Simulation summary

DFT-PBEsol gives TaNbCN (Pmm2) (on the lattice of TaWCN) a density of states within about 0.2 eV of the Fermi level of 0.479 states/eV per atom and a mean Fermi velocity of 4.095 10⁵ m/s.